RbK5P2 in P3m1; PBEsol (remark: without LO-TO splitting); highest phonon wavenumber at q = 0 (without LO–TO splitting) 168 cm-1
GaZn2AuBa in Imm2, external pressure of 2 GPa; PBEsol (remark: without LO-TO splitting); highest phonon wavenumber at q = 0 (without LO–TO splitting) 185 cm-1
anatase-type ZrO2 in I41/amd, +2.4% biaxial strain in the (110) plane; PBEsol (remark: without LO-TO splitting); highest phonon wavenumber at q = 0 (without LO–TO splitting) 616 cm-1; vs lab value: unstrained ZrO2 (monoclinic, P21/c): highest zone-centre phonon = 757 cm⁻¹ (highest Raman-active mode, Raman spectroscopy)
Ga3InSb3As in Pmm2, -0.75% uniaxial strain parallel to [100]; MACE-MPA-0 (machine-learned potential) (remark: without LO-TO splitting); highest phonon wavenumber at q = 0 (without LO–TO splitting) 219 cm-1
ZrGeSb in P4/nmm; r2SCAN (remark: without LO-TO splitting); highest phonon wavenumber at q = 0 (without LO–TO splitting) 215 cm-1
MnAsS4 in C2/m; LDA (remark: without LO-TO splitting); highest phonon wavenumber at q = 0 (without LO–TO splitting) 374 cm-1
AlIn3As3Sb in Pmm2; HSE06 (remark: without LO-TO splitting); highest phonon wavenumber at q = 0 (without LO–TO splitting) 339 cm-1
Pb8SSe3Te4 in R-3m; r2SCAN (remark: without LO-TO splitting); highest phonon wavenumber at q = 0 (without LO–TO splitting) 147 cm-1
ZrNbAs in I4/mmm, +0.8% biaxial strain in the (001) plane; HSE06 (remark: without LO-TO splitting); highest phonon wavenumber at q = 0 (without LO–TO splitting) 282 cm-1
In5As3SO2 in Pmm2, +1.6% uniaxial strain parallel to [100]; PBEsol (remark: without LO-TO splitting); highest phonon wavenumber at q = 0 (without LO–TO splitting) 498 cm-1
HfCa2OS3 in Immm; MACE-MPA-0 (machine-learned potential) (remark: without LO-TO splitting); highest phonon wavenumber at q = 0 (without LO–TO splitting) 501 cm-1
MoHf3Se5Te3 in P3m1; r2SCAN+rVV10 (remark: without LO-TO splitting); highest phonon wavenumber at q = 0 (without LO–TO splitting) 243 cm-1
AlAg2Co3 in C2/m; PET-OMat-S (machine-learned potential) (remark: without LO-TO splitting); highest phonon wavenumber at q = 0 (without LO–TO splitting) 288 cm-1
ZnCd2Al2Se6 in P1; PBEsol (remark: without LO-TO splitting); highest phonon wavenumber at q = 0 (without LO–TO splitting) 351 cm-1
GaInS2 in I4/mcm; PBEsol (remark: without LO-TO splitting); highest phonon wavenumber at q = 0 (without LO–TO splitting) 373 cm-1
Pb2MgSe3 in P-3m1; HSE06 (remark: without LO-TO splitting); highest phonon wavenumber at q = 0 (without LO–TO splitting) 231 cm-1
VZnAg2Te4 in I-4; PBEsol (remark: without LO-TO splitting); highest phonon wavenumber at q = 0 (without LO–TO splitting) 274 cm-1
NaRb2AsBr2Cl4 in I4/mmm; HSE06 (remark: without LO-TO splitting); highest phonon wavenumber at q = 0 (without LO–TO splitting) 269 cm-1
tetradymite Bi2Te2S, -2% uniaxial strain parallel to [11-20]; rVV10 (remark: without LO-TO splitting); highest phonon wavenumber at q = 0 (without LO–TO splitting) 186 cm-1
Ga2PBi in P-4m2; r2SCAN (remark: without LO-TO splitting); highest phonon wavenumber at q = 0 (without LO–TO splitting) 311 cm-1
SnSi3 in P2/m; PET-OMAD-S (machine-learned potential) (remark: without LO-TO splitting); highest phonon wavenumber at q = 0 (without LO–TO splitting) 467 cm-1
HgIn4Sb4S in R3m, -1% uniaxial strain along [1-100]; PBEsol (remark: without LO-TO splitting); highest phonon wavenumber at q = 0 (without LO–TO splitting) 292 cm-1
PdFeOTe in P4/nmm, -1% uniaxial strain along [110]; PBEsol (remark: without LO-TO splitting); highest phonon wavenumber at q = 0 (without LO–TO splitting) 575 cm-1
ZnMgTe2 in P-4m2, (001)-plane biaxial strain: -2.25%; r2SCAN+D4 (remark: without LO-TO splitting); highest phonon wavenumber at q = 0 (without LO–TO splitting) 317 cm-1